Calculated properties

| compound | symmetry | system | method | remark | r²SCAN barrier height E$_{b}$ for dissociative chemisorption of gaseous H$_{2}$ [eV] |
|---|---|---|---|---|---|
| Ti6Ge5 | Ibam | (100) surface | r2SCAN meta-GGA | on (100), with the saddle 0.27 eV below the gas | 0.00 |